Computed values

alpha-cristobalite SiO2 (101) surface carrying 4.9 × 10¹⁴ single silanols/cm², band of the bend of OH bonded to Si (mixed with the Si-O stretch of OH bonded to Si; the lower in wavenumber of 2 such; 3 modes per cell) at the reacting site before the step O-H* + Si(nPr)Cl3 → O-SiCl3* + C3H8, 1.6 nm² cell by DFT-PBEsol (remark: not checked against measurements; rough, from few k-points) => infrared intensity per cell, sum of the two in-plane polarizations 250 km/mol
otherwise H-passivated (110) surface of Si, band of the torsion of SiH bonded to Si (mixed with the bend of H bonded to two Si; one mode per cell) at the reacting site after the step SiH3* → SiH* + H2(g) (at two bonded surface atoms (Si-SiH3 and Si-H)), 1.3 nm² cell by rev-vdW-DF2 (remark: not checked against measurements; the product may have lower forms) => IR intensity per cell from the dynamic dipole normal to the surface 1.9 km/mol